PBEsol predicts that IrCo3Al4 (P4/mmm) has a formation energy from the elements of -0.69 eV per atom.
LDA gives perovskite AlCTi3 a volume per atom of 13.9 Å³ per atom.
optB88-vdW predicts that AsCsMg4P2 (P4/mmm, No. 123) has an effective mass of electrons of 0.34 m_e.
SevenNet-l3i5 (machine-learned potential) gives Ir2TaZr5 (P-4m2, No. 115) (remark: without LO-TO splitting) an ω_max(Γ) of 237 1/cm.
LDA predicts that NTi4 (Pm-3m, No. 221) has a mean density of states in a window of roughly ±0.2 eV centred on EF of 1.011 states/eV per atom.
r²SCAN+rVV10 gives MoSe3TeZr (P3m1, No. 156) (pressurized to 4 GPa) a mean density of states in a window of roughly ±0.2 eV centred on EF of 0.397 states/eV per atom.
PBEsol+DMFT predicts that Pd2PtTl (C2/m, No. 12) has a largest screened d-shell local moment in the paramagnetic phase of 0.038 Bohr magnetons, a maximum short-time (τ = 0) d-shell moment of 0.712 Bohr magnetons and a quasiparticle mass enhancement factor m*/mb of 1.036.
PBEsol predicts that Al4Nb (R-3m, No. 166) has an out-of-plane (c-axis) ρλ product of 9.993 10⁻¹⁶ Ω m².
HSE12 predicts that Al3As2InN2 (P3m1, No. 156) (remark: without LO-TO splitting) has an ω_max(Γ) of 750 1/cm.
r²SCAN predicts that Al3BN2Sb2 (P3m1, No. 156) has a lowest Γ-point phonon frequency excluding acoustic modes (imaginary reported as negative) of 36.39 1/cm.
vdW-DF2 gives TiTaWAg (P4mm) a volume per atom of 18.4 Å³ per atom.
r²SCAN gives AlRuTi (I4mm, No. 107) a mean density of states in a window of roughly ±0.4 eV centred on EF of 0.518 states/eV per atom, a near-EF spin polarization of 20.82 %, a highest zone-center phonon frequency of the computed cell of 391.3 1/cm, a largest local magnetic moment (spin contribution) of 0.638 Bohr magnetons and an E_mix (ref. RuAl2 and RuTi2, both I4/mmm) of -15.90 meV atom⁻¹.
PBEsol gives Li2PbS3 (Imm2, No. 44) (remark: without LO-TO splitting) an ω_max(Γ) of 401 1/cm.
r²SCAN+D3(BJ) gives Al3InP3Sb (P3m1, No. 156) a volume per atom of 23.6 Å³ per atom.
PBEsol predicts that CsH4K3 (I4/mmm, No. 139) (+1.6% (001) biaxial strain) has an ε(0) of 14.2.
PBEsol predicts that CoFeSnV (F-43m, No. 216) has a total magnetic moment per atom of 0.50 Bohr magnetons per atom.
PBEsol+DMFT gives La6MnN2Zn (I4/mmm, No. 139) (-2.4% (110) biaxial strain) a largest screened d-shell local moment in the paramagnetic phase of 3.622 Bohr magnetons and a maximum short-time (τ = 0) d-shell moment of 3.741 Bohr magnetons.
r²SCAN predicts that D022-GaMn3 (I4/mmm, No. 139) (-2% [001] uniaxial strain) has an average transverse strain of 0.611 %.
HSE06 gives GeLa2SnZn2 (Amm2, No. 38) a volume per atom of 24.9 Å³ per atom.
r²SCAN gives C3O8Si (C2, No. 5) a K0 of 96 GPa.
PBEsol gives Ge3Si5 (P1, No. 1) a formation energy from the elements of 0.13 eV per atom.
r²SCAN+SOC predicts that AlAuCu (P3m1, No. 156) has a mean density of states in a window of roughly ±0.2 eV centred on EF of 0.240 states/eV per atom and an average Fermi velocity of 10.52 10⁵ m/s.
r²SCAN gives Mo3N2W (Pmm2, No. 25) (+2% [001] uniaxial strain) a mean density of states in a window of roughly ±0.2 eV centred on EF of 0.365 states/eV per atom, an E_strained − E_unstrained of 6.886 meV atom⁻¹ and a uniaxial tensile stress (negative in compression) of 9.162 GPa.
HSE06 predicts that BiNbO6Sn2 (R3, No. 146) has a calculated lowest direct band-gap energy E_dir of 3.201 eV.